ThTe2 (space group P4/n) was studied in r2SCAN+rVV10, where its magnetic moment equals 0.00 μB/atom.

Within r2SCAN+U, Cs2NiCoO4 (space group C2) is found to have a magnetic moment of 0.00 μB/atom.

Within r2SCAN+U, Cu4OsNb3O12 (space group R-3) is found to have a magnetic moment of 0.00 μB/atom.

Within DFT-r2SCAN, BiInO4 (space group P2/c) is found to have a magnetic moment of 0.00 μB/atom.

potassium monoferrite (space group I-42d) was studied in r2SCAN+U, where its magnetic moment equals 0.00 μB/atom.

Within r2SCAN+rVV10, Li8Tl4Bi3Sb (space group P-3m1) is found to have a magnetic moment of 0.00 μB/atom.

Pt3Ge5 (space group Pnma) was studied in DFT-r2SCAN, where its magnetic moment equals 0.00 μB/atom.

Ba2Al2Te5 (space group P1) was studied in DFT-r2SCAN, where its magnetic moment equals 0.00 μB/atom.

Al2RuO5 (space group Pnna) was studied in DFT-r2SCAN, where its magnetic moment equals 0.00 μB/atom.

Ba6B41O13 (space group C2) was studied in DFT-r2SCAN, where its magnetic moment equals 0.00 μB/atom.

AlCrO4F (space group P212121) was studied in r2SCAN+rVV10, where its magnetic moment equals 0.00 μB/atom.

V4SiAs4 (space group P21/m) was studied in r2SCAN+rVV10, where its magnetic moment equals 0.00 μB/atom.